DFT results

[PBEsol] monoclinic HfO₂, space group P21/c, with Ce substituted on 3.12% of the cation sublattice, stress-free, one quasi-random Hf31CeO64 cell (remark: not checked against measurements): relative energy with respect to the ferroelectric Pca2_1 phase = -53.3 meV per formula unit